First-principles data

* solid Fe(C8H13SeSi)(C5H5) (C8H13SeSi has SMILES C[Si](C)(C)[Se]c1ccc[cH-]1), orthorhombic molecular crystal, Pnma (No. 62), Z = 4: rev-vdW-DF2 dens. 1.656 g/cc, minimum lattice parameter, min(a, b, c) 9.717 Å, intermediate unit cell dimension 10.282 Å, maximum lattice parameter, max(a, b, c) 13.541 Å, lowest zone-center optical phonon frequency 24 1/cm